First-principles data

## ordered Sc0.25In0.5Al0.25N (space group P-42m)
GGA-PBE results
lowest optical phonon frequency at Γ (imaginary shown as negative): 117.1 cm-1
average electronic part of the relative permittivity: 6.707
n∞ (orientational average): 2.590

## AlB2N3 (space group Cm), -1% [001] uniaxial strain
GGA-PBE results
lowest optical phonon frequency at Γ (imaginary shown as negative): 159.4 cm-1
average electronic part of the relative permittivity: 4.825

## Ge2Sc2Te5 (space group P-3m1)
PET-OMat-S (machine-learned potential) results
lowest optical phonon frequency at Γ (imaginary shown as negative): -66.83 cm-1

## MnAuNiIn (space group F-43m)
PET-OMat-S (machine-learned potential) results
lowest optical phonon frequency at Γ (imaginary shown as negative): 86.42 cm-1

## orthorhombic Mo2C
CHGNet 0.3.0 (machine-learned potential) results
lowest optical phonon frequency at Γ (imaginary shown as negative): 67.53 cm-1

## Ga2AlPAs2 (space group I-4m2)
GGA-PBE results
lowest optical phonon frequency at Γ (imaginary shown as negative): 80.18 cm-1

## C, atomically thin sheet, uniaxial ΔL/L0 = +0.5% along the in-plane direction orthogonal to a shortest lattice vector
PW91 results
lowest optical phonon frequency at Γ (imaginary shown as negative): 814.6 cm-1

## GeSb2S2Te2 (space group R3m), +3% biaxial strain in the (0001) plane
r2SCAN+rVV10 results
lowest optical phonon frequency at Γ (imaginary shown as negative): 34.69 cm-1

## Pb3ZrRu2O9 (space group Cmmm)
SevenNet-0 (machine-learned potential) results
lowest optical phonon frequency at Γ (imaginary shown as negative): -143.3 cm-1

## PtPdNi2Ge4 (space group Pm)
SevenNet-l3i5 (machine-learned potential) results
lowest optical phonon frequency at Γ (imaginary shown as negative): 73.75 cm-1

## TaRuCoAl (space group P4mm)
GGA-PBEsol results
lowest optical phonon frequency at Γ (imaginary shown as negative): 142.8 cm-1

## theta-Al2O3 (space group C2/m), biaxially strained by +3% in the (001) plane
rigid-ion Morse (force field) results
lowest optical phonon frequency at Γ (imaginary shown as negative): 182.0 cm-1

## LuPdZnAl (space group F-43m)
PW91 results
lowest optical phonon frequency at Γ (imaginary shown as negative): 103.5 cm-1

## hexagonal GaS, (0001) biaxial strain, ε∥ = +3%, ε⊥ = 0
PBE+D3(BJ) results
lowest optical phonon frequency at Γ (imaginary shown as negative): 20.01 cm-1

## Hf2ZrS2Se4, sheet, +0.75% uniaxial strain in its plane, at right angles to a shortest lattice vector
CHGNet 0.3.0 (machine-learned potential) results
lowest optical phonon frequency at Γ (imaginary shown as negative): 47.24 cm-1

## delafossite CuInO2
r²SCAN results
lowest optical phonon frequency at Γ (imaginary shown as negative): 122.3 cm-1